First-principles data

Calculations on Ni₂AgCuSn₄ (No. 10) with DFT-PBE yield a mean atomic volume of 20.0 Å3/atom.
With DFT-PBE, we obtain for Li₂SrTaNbO₇ (No. 107) (1/1 superlattice) a mean atomic volume of 12.1 Å3/atom.
Calculations on Zn₄Se₂TeS (No. 6) (1/1 superlattice) with SCAN (remark: doubtful: it includes the strain energy of another functional's geometry) yield a formation energy per atom of -0.71 eV/atom.
With DFT-PBE, we obtain for ZrTiN₂ (No. 129) (2/2 superlattice) a DOS within ~0.4 eV of E_F of 0.400 states/eV per atom.
In experiments on PdSi (Pnma), the formation enthalpy is -0.3 eV/atom. With PET-MAD-S 1.6 (machine-learned potential), we obtain for MnP-type PdSi a formation energy per atom of -0.51 eV/atom.
Calculations on a 2D sheet of PtO₂ with DFT (LDA) yield an electron affinity χ of 5.37 eV.
Calculations on a 2D sheet of Ge₂SbBiSe₅ (bilayer, parallel stacking, Se over Se) with DFT (LDA) (remark: doubtful) yield an ionization energy of 5.52 eV.
Calculations on AuCuPd (No. 13) (2/2 superlattice) with EAM (force field) yield a Voigt–Reuss–Hill shear modulus of 37.31 GPa and a Hill Young's modulus E_H of 104.0 GPa.